Simulation summary

## NaLiTaNbO6 [R3], -3% biaxial strain in the (11-20) plane
HSE06@PBE results
computed direct gap E_g,dir: 5.073 eV

## ordered Cs0.5Na0.5I [P-3m1], keeping the CsInI2 lattice
GGA-PBEsol results
computed direct gap E_g,dir: 3.168 eV